Simulation summary

Task: estimate the r2SCAN result for the (001) surface of Ba4In2O [I41/amd] (7.6 Å film).
Answer: work function 2.46 eV

Task: estimate the PBEsol result for a (11-20) thin film of BaSr2Cu (ca. 9 Å thick, in the ordered crystal's own setting, outermost Ba sites occupied by K).
Answer: work function 2.49 eV

Q: What does optPBE-vdW give for a (110)-oriented surface of ruthenium monoboride [I41md] (6.0 Å thin film)?
A: The work function is 4.46 eV.

Q: What does HISS give for a (010)-oriented surface of MnFe2Ni3 [Amm2] (3.4 Å thin film) (remark: doubtful)?
A: The work function is 3.92 eV.

Q: What does r2SCAN give for a (110) thin film of SrMgLaIn (about 14 Å thick, with lead in place of the outermost indium)?
A: The work function is 3.29 eV.

Q: What does HSE06 give for a (001) thin film of ZrGa2Al3 (ca. 12 Å thick, in the ordered crystal's own setting, outermost Al sites occupied by Ge)?
A: The work function is 4.10 eV.

Task: estimate the HSE12s result for a (11-20)-oriented surface of SrAu2AgAl2 [P-3m1] (8.8 Å thin film).
Answer: work function 3.92 eV

Task: estimate the PBEsol result for a (11-20)-oriented surface of zirconium sulfocarbide MAX phase [P63/mmc] (8.5 Å thin film).
Answer: work function 3.24 eV

Q: What does HSE12s give for the (110) surface of ZrCu2Zn [Fm-3m] (8.7 Å film)?
A: The work function is 3.86 eV.

Q: What does r2SCAN give for a (100)-oriented surface of HfAu5 [C2/m] (8.8 Å thin film)?
A: The work function is 4.88 eV.

Task: estimate the PBEsol result for the (100) surface of LaNiCuSi2 [P4/nmm] (6.1 Å film).
Answer: work function 3.86 eV

Task: estimate the HSE06 result for a (110)-oriented surface of InNiSb [F-43m] (4.4 Å thin film) (remark: doubtful).
Answer: work function 4.29 eV

Task: estimate the rev-vdW-DF2 result for a (110)-oriented surface of Ba2MgAu [P4/mmm] (11.4 Å thin film).
Answer: work function 2.70 eV

Task: estimate the r2SCAN result for a (10-10)-oriented surface of Ca2RhZn3 [P63/mmc] (13.8 Å thin film).
Answer: work function 2.58 eV

Q: What does HSE06 give for a (101)-oriented surface of ε-dititanium nitride (10.2 Å thin film)?
A: The work function is 2.99 eV.

Task: estimate the r2SCAN+rVV10 result for a (110)-oriented surface of Ni3Ga2Al [P4/mmm] (8.1 Å thin film).
Answer: work function 4.85 eV

Q: What does HSE06 give for a (001) thin film of SrIrIn2 (~8 Å thick) (remark: doubtful: this k-mesh is coarse for a metal)?
A: The work function is 3.50 eV.

Q: What does r2SCAN give for a (11-20)-oriented surface of HfTi3C2As2 [P3m1] (4.8 Å thin film)?
A: The work function is 4.03 eV.

Q: What does r2SCAN give for a (11-20)-oriented surface of Hf2NiCu3Ga2 [P3m1] (4.1 Å thin film)?
A: The work function is 4.33 eV.

Task: estimate the r2SCAN result for a (010)-oriented surface of La5NiTe2 [Pbam] (6.3 Å thin film).
Answer: work function 2.81 eV

Task: estimate the optB88-vdW result for a (110)-oriented surface of CaIn2SnBi2 [Pmc21] (8.6 Å thin film).
Answer: work function 3.67 eV

Task: estimate the HSE06 result for a (100)-oriented surface of FePtNi2 [I-4m2] (3.6 Å thin film).
Answer: work function 4.59 eV

Task: estimate the PBEsol result for the (100) surface of LiCe2O3H [Immm] (3.4 Å film).
Answer: work function 2.08 eV

Q: What does vdW-DF-cx give for a (11-20)-oriented surface of CrWN2 [R3m] (8.5 Å thin film) (remark: not the ground state)?
A: The work function is 4.29 eV.

Q: What does LDA give for a (110)-oriented surface of RhNiCuZn [F-43m] (4.1 Å thin film)?
A: The work function is 5.14 eV.

Q: What does PBEsol give for the (110) surface of Ta3TiVC5 [I4mm] (4.4 Å film)?
A: The work function is 3.52 eV.

Task: estimate the TASK result for a (101)-oriented surface of Au2Sn [I4/mmm] (13.6 Å thin film).
Answer: work function 4.12 eV

Q: What does PBEsol give for a (001)-oriented surface of TaNb2O6 [P42/mnm] (4.4 Å thin film)?
A: The work function is 3.06 eV.

Q: What does r2SCAN give for a (010)-oriented surface of Pd2PtGe2 [Cmc21] (20.4 Å thin film)?
A: The work function is 4.61 eV.

Q: What does HSE06 give for a (010)-oriented surface of Zr3Zn4In2 [C2/m] (8.8 Å thin film)?
A: The work function is 4.37 eV.

Q: What does PBEsol give for a (110)-oriented surface of HfTa5Mo4 [P4/mmm] (4.5 Å thin film)?
A: The work function is 4.50 eV.

Q: What does PBEsol give for a (110)-oriented surface of Zr4RuRh [P4/mmm] (6.9 Å thin film)?
A: The work function is 3.84 eV.